First-principles data

an O vacancy with added 2 H near the interface of SiO2 on the polar faces of GaN, 0.7 Å into the amorphous SiO2 from interface 1, the Ga face, (0001), of GaN against SiO2
functional: HSE06
remark: one site in one model; the passivant doesn't stay bonded at the defect; not checked against measurements
binding energy (positive if bound) relative to 2 separate atoms of interstitial H 3.9 Å into the amorphous SiO2 (Fermi level at the VBM of GaN): -3.19 eV